Ti3GaB (space group Pm-3m) was studied in r2SCAN meta-GGA, where its formation enthalpy equals -0.5 eV/atom. Within r2SCAN+D3(BJ)-ATM, Sc2In2Al3N7 (space group R3m) is found to have a formation enthalpy of -1.2 eV/atom. Within DFT (PBEsol), IrRh2Al4 (space group Cmmm) is found to have a formation enthalpy of -0.9 eV/atom. Within DFT (PBEsol), BaTiAs2O8 (space group P-3) is found to have a formation enthalpy of -2.1 eV/atom. Pt2MgGa (space group P4/mmm) was studied in DFT (PBEsol), where its formation enthalpy equals -0.7 eV/atom. Pd6GeSi2 (space group P-6) was studied in r2SCAN meta-GGA, where its formation enthalpy equals -0.7 eV/atom. Within r2SCAN meta-GGA, Mg2PbSnS4 (space group Pmm2) is found to have a formation enthalpy of -1.1 eV/atom. Within PET-OMat-S (machine-learned potential), Ag2MnGeS4 (space group I-4) is found to have a formation enthalpy of -0.4 eV/atom. Within SevenNet-l3i5 (machine-learned potential), TaHf2MoCo2 (space group Fmm2) is found to have a formation enthalpy of -0.3 eV/atom. HgSbP (space group R3m) was studied in RPA@r2SCAN (remark: doubtful: it includes the strain energy of another functional's geometry), where its formation enthalpy equals 0.2 eV/atom. Within r2SCAN+rVV10, CuInSn (space group P4/nmm) is found to have a formation enthalpy of 0.0 eV/atom. SrPbSe2 (space group R-3m) was studied in r2SCAN meta-GGA, where its formation enthalpy equals -1.5 eV/atom. Ti3LiAl2 (space group Cmmm) was studied in HSE06 hybrid DFT, where its formation enthalpy equals -0.1 eV/atom. Within r2SCAN meta-GGA, FeCu4S4 (space group I-42m) is found to have a formation enthalpy of -0.4 eV/atom. Within optB88-vdW, Y3GaSe2 (space group Immm) (remark: doubtful: it includes the strain energy of another functional's geometry) is found to have a formation enthalpy of -1.5 eV/atom. Within BLYP, ZrNiAuAl (space group P-6m2) (remark: doubtful: it includes the strain energy of another functional's geometry) is found to have a formation enthalpy of -0.6 eV/atom. Zn3Se2Te (space group C222) was studied in r2SCAN meta-GGA, where its formation enthalpy equals -0.7 eV/atom. MgAl8 (space group I4/mmm) was studied in HSE06 hybrid DFT, where its formation enthalpy equals 0.0 eV/atom. Within MS-B86bl, ordered Sn0.6Ge0.2Si0.2 (space group R3m) is found to have a formation enthalpy of 0.1 eV/atom. VMoSe3Te (space group P3m1) was studied in rVV10, where its formation enthalpy equals -0.5 eV/atom. WCu2Al (space group P4/mmm) was studied in DFT (PBEsol), where its formation enthalpy equals 0.0 eV/atom. Ag3VO4 (space group Imm2) was studied in r2SCAN meta-GGA, where its formation enthalpy equals -1.1 eV/atom. BaSr3SiGe3 (space group Pmm2) was studied in DFT (PBEsol), where its formation enthalpy equals -0.6 eV/atom. Ti6Ni4InGa (space group I4/mmm) was studied in PET-OMat-S (machine-learned potential), where its formation enthalpy equals -0.3 eV/atom.